{"compound": "PtAl", "space_group": "R-3m, no. 166", "system": "on the lattice of NiPt", "method": "GGA-PBE", "electronic density of states near the Fermi level (within about 0.2 eV) [states/eV per atom]": 0.340, "Fermi velocity averaged over the Fermi surface [10⁵ m/s]": 7.933}
{"compound": "Cr2SeTe", "space_group": "Amm2", "method": "r²SCAN", "electronic density of states near the Fermi level (within about 0.4 eV) [states/eV per atom]": 0.565, "largest atomic spin magnetic moment [μB]": 3.640}